First-principles data

## Zr2O5C2N2 in P-1
r²SCAN+rVV10 results
static permittivity: 10.5

## Rb3Lu2(AsO4)3 in C2
r²SCAN results
remark: without LO-TO splitting
top optical phonon: 921 cm⁻¹

## MoMg3O6 in R3, gap: HSE06, wavelength: 589, thickness: 500
r²SCAN with independent particles and HSE06's gap results
electronic permittivity by independent particles: 4.48

## vacancy-ordered double perovskite HfCs2I6
HSE results
calculated band gap: 3.03 eV